DFT results

HSE predicts that Zr<sub>2</sub>Au<sub>3</sub> in P4/nmm has a formation energy of -0.6 eV atom⁻¹.
r²SCAN predicts that Mo3Nb3Pt2 in R32 has a formation energy of -0.3 eV atom⁻¹.
SevenNet-0+D3(BJ) (machine-learned potential) gives LiAlS<sub>2</sub>O<sub>8</sub> in C2/m a formation energy of -2.0 eV atom⁻¹.
HSE gives BaAgGe<sub>3</sub> in I4mm a formation energy of -0.3 eV atom⁻¹.
HSE gives CuSiAsO in R3m a formation energy of -0.7 eV atom⁻¹.
HSE06+D3(BJ) predicts that NbZnI<sub>4</sub> in C2/m has a formation energy of -0.7 eV atom⁻¹.
PBEsol+D3 predicts that BaAl<sub>2</sub>Se<sub>2</sub>Te<sub>2</sub> in Cccm (remark: doubtful: it includes the strain energy of another functional's geometry) has a formation energy of -1.0 eV atom⁻¹.
MACE-MPA-0 (machine-learned potential) predicts that ZrPt6Al in P4/mmm has a formation energy of -0.9 eV atom⁻¹.
optB86b-vdW predicts that HfSSe in P3m1 (remark: doubtful: it includes the strain energy of another functional's geometry) has a formation energy of -1.3 eV atom⁻¹.
MACE-MPA-0 (machine-learned potential) gives double antiperovskite Na<sub>6</sub>OSI<sub>2</sub> a formation energy of -1.3 eV atom⁻¹.
GGA-PBEsol gives Mn<sub>5</sub>Al<sub>3</sub> in Im-3m a formation energy of -0.1 eV atom⁻¹.
r²SCAN gives Mg<sub>2</sub>Zn<sub>3</sub>S<sub>4</sub>Se in I-4m2 a formation energy of -1.2 eV atom⁻¹.